Simulation summary

Formula & Space group & Theory & Result \\
\hline
Pb₃BaF₈ & Pm3̄m & PBE0-1/3+SOC & shear modulus (Hill average) 25.19 GPa; Young's modulus (Hill average) 67.49 GPa; elastic constant C11 108.0 GPa; elastic constant C12 51.13 GPa; elastic constant C44 23.23 GPa; highest zone-centre vibration of the computed cell 333.1 cm⁻¹ \\
CuAsSe & P3̄m1 & PET-OMat-S (machine-learned potential) & shear modulus (Hill average) 18.56 GPa; Young's modulus (Hill average) 50.78 GPa; elastic constant C11 90.90 GPa; elastic constant C12 59.94 GPa; elastic constant C13 40.43 GPa; elastic constant C33 113.9 GPa \\